Crystal & Symmetry & Functional & Absorption of a small sphere in water (400 to 700 nm) [μm²/μm³] & Absorption of a small sphere in water (700 to 1350 nm) [μm²/μm³] \\
\hline
Pt$_{2}$Sc$_{2}$Si$_{3}$ & Cmcm & r²SCAN & 12 & 5.3 \\
Pt$_{2}$Rh$_{5}$Ru & I4/mmm & r²SCAN & 6.6 & 1.4 \\
Au$_{2}$Ba$_{2}$Sb & C2/m & r2SCAN+rVV10 & 17 & 4.9 \\
TaTiB$_{3}$ & Cmcm & r²SCAN & 13 & 4.8 \\
In$_{3}$Ir$_{2}$RhY$_{3}$ & P$\bar{6}$2m & r²SCAN & 16 & 6.0 \\
orthorhombic Dy$_2$NiSn$_6$ & Cmmm & r²SCAN & 13 & 4.3 \\
C2 Rh1 U2 & I4/mmm & r²SCAN & 12 & 4.7 \\
Ti$_{4}$Zn$_{3}$LaO$_{12}$ & Im$\bar{3}$ & r2SCAN+U & 0.47 & 2.2 \\
Ag5In4 & P-1 & r²SCAN & 11 & 1.9 \\
RhScSr$_{2}$O$_{6}$ & Fm$\bar{3}$m & r²SCAN & 10 & 4.7 \\
AlZr$_{3}$ & I4/mmm & r²SCAN & 13 & 4.4 \\
Zn$_{2}$Ag$_{2}$Sr & P4/nmm & r²SCAN & 20 & 3.2 \\